Calculated properties

compound, case, theory, remark, desorption energy (E_des) of the etch product [eV]
(-111) face of β-ZrF4, "reaction ZrI* + 3 F* → Zr vacancy + ZrF3I(g) at a top Zr atom (originally bonded to 6 F), 1.80 nm² cell", HSE06-D3(BJ)//r2SCAN+rVV10, not checked against measurements, 2.39
HfF4(100), "reaction HfH3* + F* → Hf vacancy + HfH3F(g) at a top Hf atom (originally bonded to 6 F), 1.52 nm² cell", RPBE//r2SCAN+rVV10, not checked against measurements, 1.69
amorphous HfO2 (6.7 F nm⁻²), "reaction Hf(NMe2)2* + 2 F* → Hf vacancy + HfF2(NMe2)2(g) at a top Hf atom (originally bonded to 5 F and 1 O), 1.19 nm² cell", HSE06-D3(BJ)//r2SCAN+rVV10, "not checked against measurements; one patch of a glass that a learned potential made; the surface is metastable, as it has a lower form", 4.89
α-AlF3(01-12) with an added AlF3 monomer, "reaction Al(CH3)* + 2 F* → AlF2(CH3)(g) at the added Al atom (originally bonded to 5 F), 1.92 nm² cell", HSE06-D3(BJ)//r2SCAN+rVV10, not checked against measurements, 3.11
amorphous Al2O3 (7.2 F nm⁻²), "reaction AlCl2* + F* → Al vacancy + AlFCl2(g) at a top Al atom (originally bonded to 2 O and 2 F), 1.11 nm² cell", ωB97M-V//r2SCAN+rVV10, "not checked against measurements; a state may be metastable; one patch of a glass that a learned potential made; the surface is metastable, as it has a lower form", 3.02
"fluorinated wurtzite ZnO(10-10), with 11.9 F per nm²", "reaction Zn(CO)* + 2 F* → Zn vacancy + ZnF2(CO)(g) at a top Zn atom (originally bonded to 4 F and 1 O), 1.34 nm² cell", HSE06-D3(BJ)//r2SCAN+rVV10, "not checked against measurements; the surface is metastable, as it has a lower form", 2.61
"fluorinated m-ZrO2(-111), F areal density 18.0 × 10¹⁴ cm⁻²", "reaction Zr(HCOO)4* → Zr vacancy + Zr(HCOO)4(g) at a top Zr atom (originally bonded to already come out onto the surface, 6.4 Å from its site, and has 6 F), in a rebuilt form of the surface, 1.33 nm² cell", rev-vdW-DF2//r2SCAN+rVV10, "not checked against measurements; includes a rearrangement of the surface; the surface has many rebuilt forms, and lower ones may exist; the surface is metastable, as it has a lower form", 3.24
CuCl2(001), "reaction Cu(acac)* + Cl* → Cu vacancy + CuCl(acac)(g) at a top Cu atom (originally bonded to 4 Cl), 1.67 nm² cell", rev-vdW-DF2//r2SCAN+rVV10, not checked against measurements; a lower magnetic state may exist; its electronic state is in doubt, 1.46
(0001) facet of LaF3, "reaction La(OCH3)3* → La vacancy + La(OCH3)3(g) at a top La atom (originally bonded to 9 F), 1.33 nm² cell", HSE06-D3(BJ)//r2SCAN+rVV10, not checked against measurements, 6.21
fluorinated bixbyite In2O3(111) with 3.4 F/nm², "reaction In(NMe2)3* → In vacancy + In(NMe2)3(g) at a top In atom (originally bonded to 3 O and 3 F), 1.78 nm² cell", ωB97M-V//r2SCAN+rVV10, not checked against measurements; a state may be metastable, 5.15
(10-14) facet of NiCl2, "reaction Ni(tfac)2* → Ni vacancy + Ni(tfac)2(g) (tfac = trifluoroacetylacetonate) at a top Ni atom (originally bonded to 5 Cl), 1.44 nm² cell", RPBE//r2SCAN+rVV10, not checked against measurements; another spin state is close in energy, -0.85
sixfold-coordinated site on GaF3(01-12), "reaction Ga(acac)* + 2 F* → Ga vacancy + GaF2(acac)(g) at a top Ga atom (originally bonded to 6 F), 2.01 nm² cell", r2SCAN+rVV10, not checked against measurements, 4.81
HfF4(100) with one added HfF4 unit, "reaction HfH* + 3 F* → HfHF3(g) at the added Hf atom (originally bonded to 6 F), 1.52 nm² cell", rev-vdW-DF2//r2SCAN+rVV10, not checked against measurements, 1.41